compound, symmetry, method, mean electron mass [electron masses]
Li4GeTcO6, #5, r2SCAN meta-GGA, 5.40